First-principles data

When BiCoF6 (space group P-1) is calculated with r2SCAN+U, the computed minimum direct band gap is 1.92 eV. We ran r2SCAN+rVV10 on Br3IZr2 (space group P2_1/m) and found that its calculated density is 5.50 g/cm^3, its energy relative to the most stable decomposition products is 17 meV/atom and its cohesive energy (E_coh) is 4.36 eV atom⁻¹. We ran HSEsol on CsPt2S3 (space group R-3m) and found that its computed minimum direct band gap is 2.26 eV, its computed Eg^SOC is 2.13 eV, its calculated density is 6.82 g/cm^3 and its energy relative to the most stable decomposition products is -52 meV/atom. When LuN2Y (space group R-3m) is calculated with HSE06, the computed energy band gap is 1.0 eV.